[r2SCAN with HSE06 band edges] LiInMo3O8 (P3m1, No. 156), In_{Mo} center (remark: further charges may be stable): emission width at 300 K (hole capture at charge -1) = 0.51 eV
[r2SCAN+rVV10] LaGaBi2 (P6/mmm, No. 191), neutral v_{La} center, La-rich: unrelaxed formation energy = 5.06 eV
[r2SCAN+rVV10 with HSE06 band edges] Cu2MgSnTe4 (I-42m, No. 121), Cu_{Mg} center: unpaired electrons (charge 0) = 1, unpaired electrons (charge -1) = 0.00
[DFT (r2SCAN)] BaTa6O16 (Amm2, No. 38): theoretical least direct gap = 3.50 eV, theoretical band gap with spin-orbit coupling = 2.73 eV
[hybrid DFT (HSE06)] AgAlTeSe (I2_12_12_1, No. 24), v_{Te} center: transition level above valence band (+2/0) = 0.70 eV, transition level below conduction band (+2/0) = 1.37 eV, transition level above valence band (0/-1) = 1.45 eV, transition level below conduction band (0/-1) = 0.62 eV, transition level above valence band (-1/-2) = 1.48 eV, transition level below conduction band (-1/-2) = 0.58 eV
[r2SCAN+rVV10 with HSE06 band edges] orthorhombic GeS, As_{Ge} center: zero phonon line (hole capture at charge -1) = 0.94 eV, relaxation energy (hole capture at charge -1) = 0.67 eV, mean phonon energy (hole capture at charge -1) = 13 meV, lower bound on the Huang Rhys factor (hole capture at charge -1) = 52.4, classical barrier to nonradiative capture (hole capture at charge -1) = 0.03 eV
[r2SCAN+U] Ca2V3O8 (C2/m), (110) surface, ending in O over O and CaV: surface energy = 0.92 J/m2
[r2SCAN+rVV10] Sb2S6O21 (P-1, No. 2), self-trapped hole (STH): trapping energy = 1.20 eV, level above valence band = 2.86 eV, distortion energy = 1.66 eV